monoclinic Y₂LiRbGe₂S₆ (P2₁/m, #11)
functional: r2SCAN+rVV10
formation energy from the elements: -1.48 eV/atom

triclinic GeMoAs₂₃Te₂₄Se₂₃ (P1, #1)
functional: r2SCAN+rVV10
formation energy from the elements: -0.03 eV/atom

Tm3AlO6 (Cmc21)
functional: r2SCAN meta-GGA
formation energy from the elements: -3.83 eV/atom

MnP-type ruthenium monoarsenide
functional: HSE06 hybrid DFT
formation energy from the elements: -0.47 eV/atom